Task: estimate the TM result for Ca3Hf2PbO9 (P-3m1).
Answer: mean electron effective mass 0.43 electron masses

Task: estimate the HSE06 result for SnSiO4 (Cmmm) (+3% shear, axes [001] and [010]).
Answer: calculated band gap 4.10 eV

Task: estimate the PBEsol+SOC result for MnNi2SnN (P4/mmm).
Answer: density of states within about 0.4 eV of the Fermi level 0.573 states/eV per atom, largest spin moment on one atom 2.484 μB and largest orbital moment on one atom, in size 0.020 μB

Q: What does HISS give for WCo2GeSi2 (P4mm)?
A: The density of states within about 0.2 eV of the Fermi level is 0.347 states/eV per atom.

Task: estimate the r2SCAN+SOC result for NbMo2Se2Te4 (P3m1) (remark: doubtful: it includes the strain energy of another functional's geometry).
Answer: formation energy -0.52 eV per atom

Task: estimate the TM result for YNi2 (Fd-3m).
Answer: density of states within about 0.2 eV of the Fermi level 0.527 states/eV per atom

Q: What does r2SCAN+rVV10 give for LaOs2Si2 (I4/mmm)?
A: The volume is 17.8 Å³ per atom.

Q: What does r2SCAN+D4 give for Cd4S3Se (Pmm2)?
A: The volume is 25.9 Å³ per atom.

Task: estimate the PBEsol result for TaNbCo4Al6 (I4/mmm).
Answer: density of states within about 0.4 eV of the Fermi level 0.523 states/eV per atom, shear modulus (Hill average) 104.3 GPa, Young's modulus (Hill average) 262.0 GPa, highest zone-centre vibration of the computed cell 394.4 cm⁻¹, energy of mixing from NbCo2Al3 and TaCo2Al3 in the P4/mmm structure 1.405 meV/atom and Poisson's ratio (Hill average) 0.256

Task: estimate the PBEsol result for TiIrP (F-43m).
Answer: elastic constant C44 92.36 GPa, Poisson's ratio (Hill average) 0.343, longitudinal speed of sound in a polycrystal 5.598 km/s, transverse speed of sound in a polycrystal 2.737 km/s and elastic Debye temperature 364.9 K

Q: What does PET-MAD-S 1.6+D3(BJ) (machine-learned potential) give for Rb2CdZnBi2 (P-6m2)?
A: The shear modulus (Hill average) is 16.11 GPa, the Young's modulus (Hill average) is 39.44 GPa, the elastic constant C11 is 63.85 GPa, the elastic constant C12 is 19.85 GPa, the elastic constant C13 is 11.40 GPa and the elastic constant C33 is 25.58 GPa.

Q: What does WC give for Sr4SeTe3 (Cmmm)?
A: The lowest optical phonon at the zone centre (negative if imaginary) is 50.11 cm⁻¹.

Q: What does r2SCAN give for Ra2SrHf2O7 (I4/mmm) (lattice parameters set to Ba2SrHf2O7 values)?
A: The lowest optical phonon at the zone centre (negative if imaginary) is 43.80 cm⁻¹.

In the lab, MgF2 (P42/mnm) shows a band gap of 12.0 eV.
Task: estimate the PBEsol+D3(BJ) result for MgF2 (Fd-3m).
Answer: calculated band gap 6.63 eV

Task: estimate the PET-OMAD-S (machine-learned potential) result for NaLaSe2 (P-3m1).
Answer: formation energy -1.59 eV per atom

Task: estimate the SevenNet-l3i5 (machine-learned potential) result for LuSc3In4 (I4/mmm).
Answer: volume 23.2 Å³ per atom